With HSE06, we obtain for Sc₃Se₂S₂ [C2/m] a density of states within about 0.2 eV of the Fermi energy of 0.229 states/eV per atom.
Calculations on Sr₂CoAuN [P4/mmm] with r2SCAN-L yield a density of states within about 0.2 eV of the Fermi energy of 0.457 states/eV per atom.
Calculations on Hf₂CrN₃ [Immm] with HISS yield a density of states within about 0.2 eV of the Fermi energy of 0.127 states/eV per atom, a spin polarization near the Fermi level of -30.76 % and a largest atomic spin magnetic moment of 3.298 Bohr magnetons.
With LDA, we obtain for PdCu₄Sb [F4̄3m] (P = 12 GPa) a density of states within about 0.2 eV of the Fermi energy of 0.359 states/eV per atom.
Calculations on Sn₃Pb₆Si [R3m] with rev-vdW-DF2 yield a density of states within about 0.2 eV of the Fermi energy of 0.238 states/eV per atom.
With optB86b-vdW, we obtain for SrPtSn₂Si [I4mm] a density of states within about 0.2 eV of the Fermi energy of 0.281 states/eV per atom.
Calculations on W₅NbAl₂ [P4̄m2] with HSE06 yield a density of states within about 0.2 eV of the Fermi energy of 0.229 states/eV per atom.
Calculations on TiPd₂ [I4/mmm] (-1% uniaxial strain parallel to [001]) with LDA+SOC yield a density of states within about 0.2 eV of the Fermi energy of 0.724 states/eV per atom and an average Fermi velocity of 3.083 10⁵ m/s.
With BLYP, we obtain for TiRh₃ [Pm3̄m] a density of states within about 0.2 eV of the Fermi energy of 1.015 states/eV per atom and an average Fermi velocity of 3.805 10⁵ m/s.
Calculations on TiNbVW [F-43m] (at 6 GPa) with LDA yield a density of states within about 0.2 eV of the Fermi energy of 1.501 states/eV per atom and an average Fermi velocity of 4.183 10⁵ m/s.
Calculations on ScYPt2 [Amm2] with r2SCAN+rVV10 yield a density of states within about 0.2 eV of the Fermi energy of 0.695 states/eV per atom and an average Fermi velocity of 4.326 10⁵ m/s.
Calculations on AuB [P3̄m1] with HSE06 yield a density of states within about 0.2 eV of the Fermi energy of 0.286 states/eV per atom and an average Fermi velocity of 10.05 10⁵ m/s.